Computed values

Crystal & Symmetry & Case & Theory & Remark & Result & experimental value \\
\hline
NaLiTa2Se6 & R32 & - & GGA-PBEsol & - & mean atomic volume 22.7 Å3/atom & - \\
TaSiGe$_2$ & R3m & - & GGA-PBEsol & - & mass per unit volume 6.520 g/cm^3; average nearest-neighbor distance ⟨d$_{NN}$⟩ 2.429 angstrom; length of lattice vector a 3.830 angstrom; c-axis length 21.31 angstrom; mean distance d$_{avg}$ of the 4 nearest atoms from the Ta site 2.538 angstrom & - \\
HfZrN & Cmmm & uniaxial strain ε = +1% along [010] & PET-OMat-S (machine-learned potential) & - & strain energy per atom 1.099 meV atom⁻¹; uniaxial stress (tension positive) 2.209 GPa & - \\
LiBiCrO$_4$ & P4$_3$22 & - & PBE+U & - & largest local magnetic moment (spin contribution) 2.030 μ_B & - \\
BaSrHf2O6 & P4/mmm & +0.8% biaxial strain in the (110) plane & GGA-PBE & - & effective mass of electrons 0.46 m0 & - \\
Cu$_3$HgC & Pm$\bar{3}$m & - & GGA-PBE & - & length of lattice vector a 4.009 angstrom; mass per unit volume 10.39 g/cm^3; average nearest-neighbor distance ⟨d$_{NN}$⟩ 2.170 angstrom; minimum first-shell distance around Cu 2.004 angstrom; maximum distance from Cu to its first-shell neighbors 2.004 angstrom & - \\
cubic BaTiO$_3$ & - & +1.5% axial strain along [110] at fixed cross-section & vdW-DF-C09 & - & computed lowest direct bandgap 1.826 eV & unstrained BaTiO3 (Pm-3m): band gap = 3.41 eV (thermal gap from high-temperature equilibrium conductivity (above 600 C), conductivity minimum vs PO2) \\
TiZrS$_4$ & P3m1 & - & DFT-LDA & without LO-TO splitting & highest Γ-point phonon frequency 372 cm-1 & - \\